First-principles data

Q: What does LAK ΔSCF on r²SCAN geometries give for a Ga atom (with a share of the trapped electrons; neighbours O at 1.85, 1.93 and 2.02 Å; nearest metal Ga at 2.47 Å; 1.75 Å from the defect) at an O vacancy holding one H (charge -1; as H on metal; the missing O was bonded to 2 Ga; nearest metals Ga at 1.4 Å, Ga at 1.7 Å, Ga at 2.6 Å, In at 2.9 Å and In at 3.5 Å) in a-InGaO (In:Ga = 1:2) (remark: not checked against measurements; a learned potential made the glass; metals trap two of the electrons, and in HSE06 such forms are almost never as stable as charge +1; without the cell's charged background, about 0.2 eV higher per unit of positive charge)?
A: The Ga 2p chemical shift in binding energy, referenced to the average of all Ga sites in the defect-free film is -0.54 eV.